Computed values

tetragonal Mg2NbPd3 (space group No. 123), +2% biaxial strain in the (100) plane, other dimensions held by MACE-MPA-0 (machine-learned potential) -> strain energy per atom 10.34 meV/atom, avg. in-plane stress (+ = tension) 4.857 GPa
chalcopyrite ZnSnN2, -0.5% biaxial strain in the (001) plane by r2SCAN -> strain energy per atom 0.364 meV/atom, avg. in-plane stress (+ = tension) -0.870 GPa
tetragonal ordered In0.5Al0.5P0.25As0.75 (space group No. 115), +1% biaxial strain in the (110) plane by PBEsol+D4 -> strain energy per atom 1.402 meV/atom, avg. in-plane stress (+ = tension) 0.914 GPa
orthorhombic Sc2InN3 (space group No. 71), +0.8% biaxial strain in the (010) plane by r2SCAN -> strain energy per atom 1.567 meV/atom, avg. in-plane stress (+ = tension) 2.883 GPa
monoclinic ordered In0.25Al0.25Ga0.5Te0.25Se0.75 (space group No. 8), -0.8% biaxial strain in the (100) plane by rVV10 -> strain energy per atom 0.932 meV/atom, avg. in-plane stress (+ = tension) -0.661 GPa
orthorhombic ordered Al0.75Ga0.25P0.5As0.5 (space group No. 38), +1.6% uniaxial strain along [100] by GFN1-xTB (tight binding) -> strain energy per atom 1.553 meV/atom, uniaxial stress σ (positive in tension) 1.403 GPa
tetragonal AgInS2, +1.5% shear strain between [100] and [001] by PBEsol -> strain energy per atom 0.386 meV/atom, shear stress 0.346 GPa
SrSb2SnO6 (space group R3), +4.5% uniaxial strain along [0001] by PET-OMAD-S+D3(BJ) (machine-learned potential) (remark: doubtful: it relaxed to a cell whose proportions differ from the given one's by over 8%) -> strain energy per atom 3.674 meV/atom, uniaxial stress σ (positive in tension) 0.711 GPa
tetragonal FeRh2In (space group No. 123), -1.5% uniaxial strain along [100] by MACE-MPA-0 (machine-learned potential) -> strain energy per atom 1.587 meV/atom, uniaxial stress σ (positive in tension) -2.294 GPa
β-HgS, +3% biaxial strain in the (001) plane, other dimensions held by PET-OMAD-S+D3(BJ) (machine-learned potential) -> strain energy per atom 16.85 meV/atom, avg. in-plane stress (+ = tension) 3.407 GPa
tetragonal Cs2Li4Br5Cl (space group No. 121), +3.6% shear strain between [100] and [001] by PBEsol -> strain energy per atom 1.392 meV/atom, shear stress 0.441 GPa
monoclinic Pb2O3 (space group No. 14), +1% uniaxial strain along [100] by SevenNet-l3i5 (machine-learned potential) -> strain energy per atom 0.497 meV/atom, uniaxial stress σ (positive in tension) 0.977 GPa
monoclinic CuCdGaS3 (space group No. 8), +3% biaxial strain in the (001) plane, other dimensions held by PET-OMAD-S (machine-learned potential) -> strain energy per atom 16.97 meV/atom, avg. in-plane stress (+ = tension) 4.197 GPa
trigonal ZnHfN2 (space group No. 156), +4.5% uniaxial strain along [0001], other dimensions held by r2SCAN -> strain energy per atom 27.93 meV/atom, uniaxial stress σ (positive in tension) 16.10 GPa
post-perovskite MgGeO3 (space group Cmcm), +2.25% uniaxial strain along [010], other dimensions held by rigid-ion Morse (force field) -> strain energy per atom 4.764 meV/atom, uniaxial stress σ (positive in tension) 7.082 GPa
Heusler TiCo2Al (space group Fm-3m), +3.6% biaxial strain in the (001) plane by SevenNet-0 (machine-learned potential) -> strain energy per atom 13.13 meV/atom, avg. in-plane stress (+ = tension) 5.224 GPa
trigonal ordered Mg0.125Zn0.875O (space group No. 156), -3% biaxial strain in the (0001) plane by rigid-ion Morse (force field) -> strain energy per atom 13.33 meV/atom, avg. in-plane stress (+ = tension) -6.384 GPa
rhombohedral AlSiS (space group No. 166), -0.75% biaxial strain in the (0001) plane by MACE-MPA-0+D3(BJ) (machine-learned potential) -> strain energy per atom 0.845 meV/atom, avg. in-plane stress (+ = tension) -0.891 GPa
GaAs, +2.25% shear strain between [001] and [110] by r2SCAN+SOC -> strain energy per atom 2.167 meV/atom, shear stress 1.357 GPa
ScGaAlN3 (space group I4mm), -0.8% uniaxial strain along [001] by PBEsol -> strain energy per atom 0.598 meV/atom, uniaxial stress σ (positive in tension) -2.310 GPa
rhombohedral ordered IrPTe0.75S0.25 (space group No. 146), -1.5% biaxial strain in the (0001) plane by r2SCAN+D3(BJ) -> strain energy per atom 8.039 meV/atom, avg. in-plane stress (+ = tension) -4.997 GPa
rhombohedral ordered Hg0.2Zn0.8Se0.4Te0.6 (space group No. 160), -1.2% uniaxial strain along [11-20] by Hartree-Fock -> strain energy per atom 0.866 meV/atom, uniaxial stress σ (positive in tension) -0.780 GPa
rhombohedral MgHg6Te7 (space group No. 160), +1.6% uniaxial strain along [0001] by r2SCAN -> strain energy per atom 1.402 meV/atom, uniaxial stress σ (positive in tension) 0.806 GPa
rhombohedral ordered Mg0.5Zn0.5Se (space group No. 166), +1% biaxial strain in the (0001) plane by PBEsol -> strain energy per atom 1.626 meV/atom, avg. in-plane stress (+ = tension) 1.428 GPa
trigonal ordered In0.25Al0.75Sb0.25As0.75 (space group No. 156), -3% biaxial strain in the (10-10) plane by r2SCAN -> strain energy per atom 20.23 meV/atom, avg. in-plane stress (+ = tension) -4.290 GPa
monoclinic Li2PbGeS3Se (space group No. 8), +2% biaxial strain in the (010) plane, other dimensions held by PET-MAD-S 1.6 (machine-learned potential) -> strain energy per atom 4.243 meV/atom, avg. in-plane stress (+ = tension) 1.410 GPa
orthorhombic Sr2MgSb2 (space group No. 36), -1.6% uniaxial strain along [001] by PBEsol -> strain energy per atom 0.567 meV/atom, uniaxial stress σ (positive in tension) -0.348 GPa
hexagonal YbHgSn (space group No. 186), -2% biaxial strain in the (0001) plane by r2SCAN+SOC -> strain energy per atom 7.953 meV/atom, avg. in-plane stress (+ = tension) -2.707 GPa
orthorhombic ordered Sc0.5Al0.5N (space group No. 59), -1.5% uniaxial strain along [100] by AM05 -> strain energy per atom 3.290 meV/atom, uniaxial stress σ (positive in tension) -7.321 GPa
monoclinic ordered ZnS0.4Se0.2Te0.4 (space group No. 8), +2% biaxial strain in the (001) plane, other dimensions held by r2SCAN -> strain energy per atom 8.066 meV/atom, avg. in-plane stress (+ = tension) 2.623 GPa
monoclinic Co2SbAsS2 (space group No. 4), +3% uniaxial strain along [001] by MS1 -> strain energy per atom 10.99 meV/atom, uniaxial stress σ (positive in tension) 7.665 GPa
monoclinic LaNbO4, -0.8% uniaxial strain along [001] by PBEsol -> strain energy per atom 0.409 meV/atom, uniaxial stress σ (positive in tension) -1.209 GPa